DFT results

compound & symmetry & functional & remark & ΔE relative to Ia-3 [meV per atom] \\
\hline
Rh2O3(II)-type In$_2$O$_3$ & - & SevenNet-0 (machine-learned potential) & - & 48.90 \\
La$_2$O$_3$ (lanthanum oxide) & P6/mmm & WC & doubtful: it includes the strain energy of another functional's geometry & 242.2 \\